Calculations on a surface Pd atom (bonded to 9 Pd, and to O of the adsorbate; 0.1 Å above the adsorbate-free surface's top heavy atom) beside intact adsorbed MoO2Cl2 on adsorbate-free Pd (111) facet (coverage 0.95 per nm²) with r2SCAN ΔSCF on r2SCAN+rVV10 geometries (remark: its lab check passed, but had no case like this; at best metastable, as a reacted form is lower) yield a Pd 3d5/2 core-level binding energy relative to E_F (calibrated against one experimental peak) of 335.02 eV, a XPS chemical shift of Pd 3d5/2 from the substrate component of -0.07 eV, a Pd 3d5/2 BE shift from the substrate line (initial-state part only) of -0.11 eV and a relaxation contribution to the Pd 3d5/2 chemical shift with respect to the substrate peak of 0.04 eV.